Ca6Sb3As (P21/c)
functional: r²SCAN+rVV10
bulk modulus: 36 GPa

La6SbAs2P3 (C2/m)
functional: r²SCAN+rVV10
bulk modulus: 71 GPa

FeHf2Sb (P2_1/m)
functional: r2SCAN meta-GGA
bulk modulus: 120 GPa

LaAl3(BO3)4 (R32)
functional: r2SCAN meta-GGA
bulk modulus: 196 GPa

GaMoTaTi (P4mm)
functional: r2SCAN meta-GGA
bulk modulus: 178 GPa

Ni5O8 (Imm2)
functional: r²SCAN+U
bulk modulus: 151 GPa

InIr2Mg2 (Immm)
functional: r2SCAN meta-GGA
bulk modulus: 116 GPa

NaZr2VF11 (C2/m)
functional: r²SCAN+U
bulk modulus: 70 GPa

CrZr6As2 (P-62m)
functional: r2SCAN meta-GGA
bulk modulus: 108 GPa

silver tetracyanoaurate (AgAu(CN)4) (P2/c)
functional: r2SCAN meta-GGA
bulk modulus: 21 GPa

In7S10 (R32)
functional: r²SCAN+rVV10
bulk modulus: 21 GPa

GaInCo2Fe2Ti2 (P-4m2)
functional: r2SCAN meta-GGA
bulk modulus: 140 GPa

HfVAl6 (P4/mmm)
functional: r2SCAN meta-GGA
bulk modulus: 121 GPa

Sn5InAu4 (Immm)
functional: r2SCAN meta-GGA
bulk modulus: 66 GPa

GaRh4Mg3 (P4/mmm)
functional: r2SCAN meta-GGA
bulk modulus: 147 GPa

AlRu5Ti2B2 (P4/mbm)
functional: r2SCAN meta-GGA
bulk modulus: 257 GPa

TbMo6Se8 (R-3)
functional: r2SCAN meta-GGA
bulk modulus: 80 GPa

TaNb3S8 (R-3m)
functional: r²SCAN+rVV10
bulk modulus: 46 GPa

FeCu2GeS4 (Pmn2_1)
functional: r2SCAN meta-GGA
bulk modulus: 81 GPa

Ru2TaY (Fm-3m)
functional: r2SCAN meta-GGA
bulk modulus: 190 GPa

V3Mg2O8 (C2/m)
functional: r²SCAN+U
bulk modulus: 148 GPa

RuVTa3 (C2/m)
functional: r2SCAN meta-GGA
bulk modulus: 223 GPa

InPd5P (P4/mmm)
functional: r2SCAN meta-GGA
bulk modulus: 171 GPa

Al3NiLa3Si2 (P-62m)
functional: r2SCAN meta-GGA
bulk modulus: 76 GPa